formula & symmetry & system & functional & remark & result \\
\hline
zincblende Ge0.5Si0.5 & - & Ag_i, under the most favourable growth conditions for the dopant, Δμ_Ag = 0 eV relative to the elemental phase & r2SCAN with HSE06 band edges + a hydrogenic model with r2SCAN's band mass & a lower state may be missing; not checked against measurements & E_form at the VBM (q = 0) 3.02 eV \\
orthorhombic N2OSi2 & No. 36 & Sr_Si, under the most favourable growth conditions for the dopant, Δμ_Sr = -3.13 eV and Δμ_Si = -1.6 eV relative to the elemental phases & r2SCAN with HSE06 band edges & not converged with the cell's size; an unsure finite-size correction; not checked against measurements & E_form at the VBM (q = +4) 7.28 eV \\
monoclinic ordered Sc0.125Al0.875N & No. 8 & S_N, ordered alloy, 2a site coordinated by 4 Al at an average distance of 1.94 Å, under the growth conditions most favorable for this defect, Δμ_S = -2.97 eV and Δμ_N = -3.05 eV relative to the elemental phases & r2SCAN with HSE06 band edges & the host itself is unstable; the chemical potentials are unsure; not converged with the cell's size; not checked against measurements & E_form at the VBM (q = +1) -1.67 eV; E_form at the VBM (q = -1) 9.21 eV; defect formation energy E^f for a mid-gap Fermi level 1.00 eV \\
ZB AsGa & - & Pd_Ga, under the most favourable growth conditions for the dopant, Δμ_Pd = -0.62 eV and Δμ_Ga = -0.7 eV relative to the elemental phases & r2SCAN with HSE06 band edges & not checked against measurements & E_form at the VBM (q = -2) 3.60 eV \\
rhombohedral GaInO4Zn & No. 160 & Bi_Zn, under the most favourable growth conditions for the dopant, Δμ_Bi = 0 eV and Δμ_Zn = -1.15 eV relative to the elemental phases & r2SCAN with HSE06 band edges + a hydrogenic model with r2SCAN's band mass & not checked against measurements & E_form at the VBM (q = 0) 1.56 eV \\
zinc-blende InAs & - & Br on As's site, in the growth that favours it most, with chemical potentials relative to the elements of -1.27 eV for Br and -0.52 eV for As & r2SCAN+rVV10 with HSE06 band edges & not checked against measurements & E_form at the VBM (q = +2) -0.07 eV; defect formation energy E^f for a mid-gap Fermi level 0.35 eV \\
monoclinic As2Se3 & P21/c & Hf on As's site, on the 4e site with 3 Se neighbours at a mean 2.42 Å, in the growth that favours it most, with chemical potentials relative to the elements of -4.17 eV for Hf and 0 eV for As & r2SCAN+rVV10 with HSE06 band edges & not checked against measurements & E_form at the VBM (q = +1) 0.97 eV; E_form at the VBM (q = 0) 2.25 eV; E_form at the VBM (q = -2) 5.49 eV; E_form at the VBM (q = -3) 7.25 eV; defect formation energy E^f for a mid-gap Fermi level 1.97 eV \\
beta-MoSi2 & No. 180 & F_Si, under the most favourable growth conditions for the dopant, Δμ_F = -4.11 eV and Δμ_Si = -0.49 eV relative to the elemental phases & r2SCAN with HSE06 band edges & an unsure finite-size correction; not checked against measurements & E_form at the VBM (q = -3) 4.05 eV; E_form at the VBM (q = -5) 5.00 eV \\
HfZrO4 & P21 & In on Hf's site, an ordered alloy, in the growth that favours it most, with chemical potentials relative to the elements of -2.98 eV for In and -9.21 eV for Hf & r2SCAN with HSE06 band edges + a polaron self-interaction correction & not checked against measurements & E_form at the VBM (q = 0) 1.94 eV \\
ZrSiO4 & I41/amd & interstitial Na, in the growth that favours it most, with chemical potentials relative to the elements of -0.78 eV for Na & r2SCAN with HSE06 band edges & a lower state may be missing; the defect may not keep this charge in a larger cell; not checked against measurements & E_form at the VBM (q = -1) 10.58 eV \\
monoclinic ZrO2 & P21/c & interstitial Mn, with the pure elements as reservoirs & hybrid DFT (HSE06) & a lower state may be missing; a hybrid suits this metal reservoir poorly; not checked against measurements & E_form at the VBM (q = 0) 3.48 eV; E_form at the VBM (q = -1) 8.34 eV \\
2H-MoSe2 & No. 194 & Ru_Mo, under the most favourable growth conditions for the dopant, Δμ_Ru = -1.64 eV and Δμ_Mo = -2.27 eV relative to the elemental phases & r2SCAN+rVV10 with HSE06 band edges & not checked against measurements & E_form at the VBM (q = +2) 0.93 eV; E_form at the VBM (q = +1) 1.09 eV; E_form at the VBM (q = 0) 1.71 eV; E_form at the VBM (q = -1) 2.91 eV; defect formation energy E^f for a mid-gap Fermi level 1.71 eV \\
cubic AsB & No. 216 & Zr_B, under the most favourable growth conditions for the dopant, Δμ_Zr = -2.88 eV and Δμ_B = -0.24 eV relative to the elemental phases & r2SCAN with HSE06 band edges & the defect may not keep this charge in a larger cell; not checked against measurements & E_form at the VBM (q = +2) 5.99 eV \\
diamond-cubic Ge & - & Hf_Ge, under the most favourable growth conditions for the dopant, Δμ_Hf = -1.44 eV and Δμ_Ge = 0 eV relative to the elemental phases & r2SCAN with HSE06 band edges & an unsure finite-size correction; not checked against measurements & E_form at the VBM (q = +2) 4.05 eV; E_form at the VBM (q = 0) 3.45 eV; E_form at the VBM (q = -1) 4.20 eV; defect formation energy E^f for a mid-gap Fermi level 3.45 eV \\
rhombohedral FOY & No. 166 & P_Y, under the most favourable growth conditions for the dopant, Δμ_P = 0 eV and Δμ_Y = -3.99 eV relative to the elemental phases & r2SCAN with HSE06 band edges & not checked against measurements & E_form at the VBM (q = +2) -4.88 eV; E_form at the VBM (q = 0) 3.24 eV; defect formation energy E^f for a mid-gap Fermi level 1.76 eV \\
rutile SnO2 & P42/mnm & interstitial Mg, in the growth that favours it most, with chemical potentials relative to the elements of -3.18 eV for Mg & r2SCAN with HSE06 band edges + a hydrogenic model with r2SCAN's band mass & a lower state may be missing; not checked against measurements & E_form at the VBM (q = +1) -0.74 eV; E_form at the VBM (q = 0) 2.09 eV \\
Ta3N5 & Cmcm & interstitial H, in the growth that favours it most, with chemical potentials relative to the elements of -0.71 eV for H & r2SCAN with HSE06 band edges & a lower state may be missing; not checked against measurements & E_form at the VBM (q = +1) -0.84 eV; E_form at the VBM (q = -1) 3.97 eV; defect formation energy E^f for a mid-gap Fermi level 0.30 eV \\
α-OSn & No. 129 & H_O, under the most favourable growth conditions for the dopant, Δμ_H = -0.71 eV and Δμ_O = -2.93 eV relative to the elemental phases & r2SCAN+rVV10 with HSE06 band edges + a hydrogenic model with r2SCAN's band mass & an unsure finite-size correction; not checked against measurements & E_form at the VBM (q = 0) 1.86 eV \\
diamond (C) & - & Mo_C, each chemical potential set to the energy per atom of the pure element & hybrid DFT (HSE06) & not converged with the cell's size; a hybrid suits this metal reservoir poorly; not checked against measurements & E_form at the VBM (q = -1) 16.06 eV \\
rhombohedral AlF3 & - & B_i, under the most favourable growth conditions for the dopant, Δμ_B = 0 eV relative to the elemental phase & r2SCAN with HSE06 band edges & a lower state may be missing; an unsure finite-size correction; not checked against measurements & E_form at the VBM (q = +3) -10.79 eV; E_form at the VBM (q = +2) -5.38 eV; E_form at the VBM (q = -3) 35.18 eV \\
tetragonal ordered Ge0.25Si0.75 & No. 115 & Zr_Ge, alloy with ordered site occupancies, growth conditions best suited to forming the defect, μ_Zr − μ_Zr(elemental) = -1.99 eV, μ_Ge − μ_Ge(elemental) = 0 eV & r2SCAN with HSE06 band edges & not checked against measurements & E_form at the VBM (q = 0) 4.18 eV; E_form at the VBM (q = -2) 6.92 eV; defect formation energy E^f for a mid-gap Fermi level 4.18 eV \\
α-MoTe2 & - & Ta_Mo, under the most favourable growth conditions for the dopant, Δμ_Ta = -0.56 eV and Δμ_Mo = -0.2 eV relative to the elemental phases & r2SCAN+rVV10 with HSE06 band edges + a hydrogenic model with r2SCAN's band mass & not checked against measurements & E_form at the VBM (q = 0) 0.42 eV \\
α-Al2O3 & No. 167 & Co_Al, under the most favourable growth conditions for the dopant, Δμ_Co = -1.77 eV and Δμ_Al = -6.62 eV relative to the elemental phases & r2SCAN with HSE06 band edges & the defect may not keep this charge in a larger cell; an unsure finite-size correction; not checked against measurements & E_form at the VBM (q = +3) -1.67 eV \\
zincblende InP & No. 216 & Nb_In, under the most favourable growth conditions for the dopant, Δμ_Nb = -1.54 eV and Δμ_In = 0 eV relative to the elemental phases & r2SCAN+rVV10 with HSE06 band edges & not checked against measurements & E_form at the VBM (q = +2) 1.55 eV; E_form at the VBM (q = +1) 1.87 eV; E_form at the VBM (q = 0) 2.53 eV; E_form at the VBM (q = -1) 4.45 eV; defect formation energy E^f for a mid-gap Fermi level 2.53 eV \\
wurtzite BeO & P63mc & Hf on Be's site, with the pure elements as reservoirs & hybrid DFT (HSE06) & a hybrid suits this metal reservoir poorly; not checked against measurements & E_form at the VBM (q = -3) 32.39 eV; E_form at the VBM (q = -4) 40.82 eV \\
zincblende GaSb & No. 216 & B_Sb, under the most favourable growth conditions for the dopant, Δμ_B = 0 eV and Δμ_Sb = -0.42 eV relative to the elemental phases & r2SCAN+rVV10 with HSE06 band edges & an unsure finite-size correction; not checked against measurements & E_form at the VBM (q = -2) 2.26 eV; defect formation energy E^f for a mid-gap Fermi level 1.38 eV \\
3C-CSi & - & Co_C, under the most favourable growth conditions for the dopant, Δμ_Co = -0.4 eV and Δμ_C = 0 eV relative to the elemental phases & r2SCAN with HSE06 band edges & not checked against measurements & E_form at the VBM (q = +2) 2.70 eV; E_form at the VBM (q = +1) 3.27 eV; E_form at the VBM (q = -1) 8.03 eV; defect formation energy E^f for a mid-gap Fermi level 4.38 eV \\
B4 OZn & - & Ce_Zn, under the most favourable growth conditions for the dopant, Δμ_Ce = -4.61 eV and Δμ_Zn = 0 eV relative to the elemental phases & r2SCAN with HSE06 band edges & not checked against measurements & E_form at the VBM (q = +2) -2.71 eV; E_form at the VBM (q = +1) -1.04 eV; defect formation energy E^f for a mid-gap Fermi level -0.16 eV \\
B-Ta2O5 & C2/c & Ce on Ta's site, in the growth that favours it most, with chemical potentials relative to the elements of -9.16 eV for Ce and -8.07 eV for Ta & r2SCAN with HSE06 band edges & the defect may not keep this charge in a larger cell; not checked against measurements & E_form at the VBM (q = -3) 13.62 eV \\
alpha-GeTe & No. 160 & Pd_i, under the most favourable growth conditions for the dopant, Δμ_Pd = -0.95 eV relative to the elemental phase & r2SCAN+rVV10 with HSE06 band edges & a lower state may be missing; the defect may not keep this charge in a larger cell; not checked against measurements & E_form at the VBM (q = +1) 1.55 eV \\
cubic ordered In0.75Al0.25As & No. 215 & Zr_Al, alloy with ordered site occupancies, growth conditions best suited to forming the defect, μ_Zr − μ_Zr(elemental) = -2 eV, μ_Al − μ_Al(elemental) = -0.49 eV & r2SCAN+rVV10 with HSE06 band edges & not checked against measurements & E_form at the VBM (q = +1) 0.97 eV; defect formation energy E^f for a mid-gap Fermi level 1.49 eV \\
Al2MgO4 spinel & No. 227 & Cr_Mg, under the most favourable growth conditions for the dopant, Δμ_Cr = 0 eV and Δμ_Mg = -2.14 eV relative to the elemental phases & r2SCAN with HSE06 band edges & an unsure finite-size correction; not checked against measurements & E_form at the VBM (q = +4) -6.08 eV; E_form at the VBM (q = +3) -5.86 eV \\